With PBEsol on rescaled r2SCAN geometries, we obtain for a free-standing 0.94 nm diameter [111] nanowire of Mo (molybdenum) (Im-3m, No. 229) (12 atoms per repeat, 300 K, current along the wire) (remark: not checked against measurements; functionals differ widely on its moments; the k-mesh may miscount a channel) a ballistic conductance at E − E$_F$ = -0.2 eV of 11.9 G₀, a ballistic conductance at E − E$_F$ = -0.1 eV of 11.5 G₀, a ballistic conductance at E − E$_F$ = +0.1 eV of 12.4 G₀ and a ballistic conductance at E − E$_F$ = +0.2 eV of 15.2 G₀. Calculations on a free-standing 0.62 nm diameter [0001] nanowire of TaN (P-6m2) (8 atoms per repeat, as Ta4N4, 300 K, current along the wire) with r²SCAN (remark: not checked against measurements; partly reconstructed from the ideal cut; magnetic here, unlike the bulk, perhaps spuriously) yield a ballistic conductance at E − E$_F$ = -0.2 eV of 2.03 G₀, a ballistic conductance at E − E$_F$ = -0.1 eV of 2.00 G₀, a ballistic conductance at E − E$_F$ = +0.1 eV of 2.03 G₀ and a ballistic conductance at E − E$_F$ = +0.2 eV of 2.82 G₀. With r²SCAN, we obtain for a free-standing 1.07 nm diameter [110] nanowire of RhSi (rhodium monosilicide) (P2$_1$3, No. 198) (46 atoms per repeat, as Rh23Si23, 300 K, current along the wire) (remark: not checked against measurements) a Sharvin conductance of 1.73 G₀, a ballistic conductance per unit cross-sectional area of 0.150 ×10¹⁵ S/m², a ballistic G/A as a fraction of the bulk value of 1.53 and a (σ/τ)/(σ/τ)_bulk at equal constant τ of 0.790. Calculations on a free-standing 1.16 nm diameter [100] nanowire of RhAl (rhodium aluminide) (Pm-3m, No. 221) (24 atoms per repeat, as Al12Rh12, 300 K, current along the wire) with r²SCAN (remark: not checked against measurements) yield a ballistic conductance at E − E$_F$ = -0.2 eV of 10.5 G₀, a ballistic conductance at E − E$_F$ = -0.1 eV of 11.6 G₀, a ballistic conductance at E − E$_F$ = +0.1 eV of 8.91 G₀ and a ballistic conductance at E − E$_F$ = +0.2 eV of 8.48 G₀.